Calculated properties

[r2SCAN+D3(BJ)] Al1 Ga6 In1 S4 Se4 (space group Cm) (remark: doubtful: it includes the strain energy of another functional's geometry): energy of mixing from Ga3AlSe2S2 and Ga3InSe2S2 in the P3m1 structure = -6.795 meV/atom